Computed values

compound	case	method	remark	ground-state multiplicity
gaseous W(CH3)4Br	-	ωB97M-V//ωB97X-D3(BJ)	-	2
gaseous Ru(SiF3)F4	-	ωB97M-V//ωB97X-D3(BJ)	a species has a lower, rearranged form	4
gaseous W(OOH)Cl4	-	ωB97M-V//ωB97X-D3(BJ)	-	2
gaseous Ru(CO)2(tBu-dad)⁻	anion of: dicarbonyl(1,4-di-tert-butyl-1,4-diazabutadiene)ruthenium	ωB97M-V//ωB97X-D3(BJ)	-	2
gaseous Co(NH2)(iPr-amd)⁺	cation of: amido(N,N'-diisopropylacetamidinato)cobalt	ωB97M-V//ωB97X-D3(BJ)	a ground state's spin is unsure	5
gaseous Cu(NH2NH)(dmap)	dmap: 1-dimethylamino-2-propoxide	ωB97M-V//ωB97X-D3(BJ)	-	2
gaseous CrCp(OH)	name: (cyclopentadienyl)(hydroxo)chromium	ωB97M-V//ωB97X-D3(BJ)	-	5
gaseous Sn(CH3NCH2)(N(CH3)2)3	-	ωB97M-V//ωB97X-D3(BJ)	-	2
gaseous W(CO)5(CNMe)⁻	in loosely held pieces, anion of: pentacarbonyl(methyl isocyanide)tungsten	ωB97M-V//ωB97X-D3(BJ)	-	2
gaseous FeCpMe(CO)2⁻	anion of: dicarbonyl(cyclopentadienyl)(methyl)iron	ωB97M-V//ωB97X-D3(BJ)	-	2
gaseous Mo(CH3CH2O)Cl4	-	ωB97M-V//ωB97X-D3(BJ)	-	2
gaseous Fe(dmbd)(CO)3⁺	cation of: tricarbonyl(2,3-dimethylbutadiene)iron	ωB97M-V//ωB97X-D3(BJ)	-	2